First-principles data

Ni4Cu3 (space group I4/mmm) (-0.75% biaxial strain in the (001) plane) was studied in PBEsol, where its mean density of states in a window of roughly ±0.2 eV centred on EF equals 1.187 states/eV per atom, its spin polarization near EF equals -64.26 %, its largest single-site spin moment (m_max) equals 0.470 μ_B, its energy difference ΔE with respect to the unstrained lattice equals 0.829 meV atom⁻¹ and its half-trace of the in-plane stress tensor (compression negative) equals -1.717 GPa. Within r2SCAN+rVV10+SOC, InPd2RuMg3Ge2 (space group Amm2) is found to have a mean density of states in a window of roughly ±0.2 eV centred on EF of 0.394 states/eV per atom.